Computed values

According to PBE, a neutral missing oxygen atom in TiSiO4 (F-43m) (24-atom supercell) has a mean outward relaxation of the nearest neighbours around the defect of -0.221 Å and a largest host-atom relaxation distance of 0.297 Å.
According to PBE, a neutral As vacancy in zinc-blende GaAs (F-43m) (54-atom cell) has a mean outward relaxation of the nearest neighbours around the defect of -0.127 Å and a largest host-atom relaxation distance of 0.483 Å.